SrNb4O6 in P4/mmm, #123 / r2SCAN meta-GGA (remark: metallic, and in good metals electrons carry most of the heat) / electronic thermal conductivity LσT at room temperature (Wiedemann–Franz) 19 W/m·K / ratio of bulk modulus to shear modulus 1.74 / speed of longitudinal sound waves 7.49 km/s / transverse speed of sound 4.27 km/s / mean sound velocity vm 4.75 km/s / Debye temperature (ΘD) 603 K / glass limit of κ_lat 1.6 W/m·K